| formula | symmetry | method | result |
|---|---|---|---|
| orthorhombic LaMnO4B | Pnma | r2SCAN meta-GGA | ρ_calc 5.24 g cm⁻³; E_hull (compound itself excluded from the hull) 71 meV atom⁻¹; E_coh per atom 6.39 eV atom⁻¹ |
| tetragonal Al2Pt2Ce | P4/nmm | DFT (PBE) | cell volume per atom 19 Å3/atom |
| cubic Os2WLu | Pm-3m | r2SCAN meta-GGA | ρ_calc 18.59 g cm⁻³; E_hull (compound itself excluded from the hull) 303 meV atom⁻¹; E_coh per atom 7.14 eV atom⁻¹; DOS at the Fermi level 0.80 per eV per atom |
| triclinic Au5Ag3S4 | P-1 | r²SCAN+rVV10 | E_hull (compound itself excluded from the hull) 9 meV atom⁻¹ |
| tetragonal Pt9Ru3Cr4 | I4/mmm | DFT (PBE) | cell volume per atom 15 Å3/atom |
| monoclinic FeCrO4H2 | P21/c | r²SCAN+rVV10 | magnetic moment 0.0 μB per atom |
| triclinic WCuLi3O5 | P-1 | r2SCAN meta-GGA | magnetic moment 0.0 μB per atom |
| Li2Te | Pnma | r2SCAN meta-GGA | magnetic moment 0.0 μB per atom |